Within HSE06, Al$_2$InP$_2$N in P3m1 (remark: doubtful: it includes the strain energy of another functional's geometry) is found to have an enthalpy of formation of -0.50 eV atom⁻¹.
AlGa$_2$P$_2$Sb in P3m1 (at 1.5 GPa) was studied in HSE06, where its calculated minimum vertical band gap equals 0.606 eV.
Sn4SSeTe2 in #160 (under biaxial strain of +2.4% in the (11-20) plane) was studied in PBEsol, where its cell volume per atom equals 28.8 Å³/atom.
Within AK13, MnBaSO in P2$_1$/m is found to have a net spin moment of 0.00 μB/atom.
Within PBEsol, NbWB in Cmcm is found to have a polycrystalline shear wave velocity of 3.809 km s⁻¹ and a θ$_D$ from the mean sound velocity of 539.3 K.
SnGe2Si5 in R3m was studied in r2SCAN, where its cell volume per atom equals 22.4 Å³/atom.
Within r2SCAN, Zn$_2$HgBeS$_4$ in I$\bar{4}$2m (remark: without LO-TO splitting) is found to have an ω$_{max}$(Γ) of 531 cm^-1.
ordered Ge$_{0.625}$Si$_{0.375}$ in Pm (+3.6% biaxial strain in the (001) plane) was studied in GFN1-xTB (tight binding) (remark: without LO-TO splitting), where its ω$_{max}$(Γ) equals 312 cm^-1.